crystal & case & functional & remark & polar displacement of the metals along the metal-oxygen chain axis [Å] \\
\hline
monolayer NbOCl$_{2}$ (NbOI$_{2}$ type) & at +2% strain along the metal-oxygen chain axis with the other axis held, relaxed from a polar start & LDA & the same calculation in r2SCAN+rVV10 missed its lab check & 0.139 \\